First-principles data

CaZnAsCl (R-3m), sheet, 2 layers by HSE06+D3 => average distance from each atom to its closest neighbor 2.630 Å
FeY6Sb2 (P-62m, hexagonal), lead substitutional on antimony, 1/6 substitution by PBEsol => unit-cell edge length a 8.118 Å, c-axis length 4.109 Å, mean distance between the dopant and its 9 nearest neighbours 3.222 Å, ΔV_atom/V_atom 0.552 %
InGeS3 (C2/m, monoclinic) by rVV10 => volume per atom 23.5 A^3/atom
AlCsTe3 (P2_1/c, monoclinic), neutral interstitial tellurium, cell size N_atoms = 40 by PBEsol => largest atomic shift in the host crystal 0.762 Å
AuRuLa4(001) surface (C2/c, monoclinic), d_slab = 12.2 Å by HSE06 => DOS within ~0.2 eV of EF 0.807 states/eV per atom
rocksalt SnSe (Fm-3m, cubic), arsenic substitutional on selenium, 1/16 substitution by r2SCAN+rVV10 => theoretical energy gap between occupied and unoccupied states 0.000 eV
TaHfSi(100) surface (P4/nmm, tetragonal), d_slab = 7.6 Å by rev-vdW-DF2 => DOS within ~0.2 eV of EF 1.039 states/eV per atom
Pt3S3Te2Se (Cm, monoclinic) by HSE06+D3(BJ) => DOS within ~0.4 eV of EF 0.142 states/eV per atom, mixing energy relative to PtSSe and PtSTe in the Cm structure -14.67 meV/atom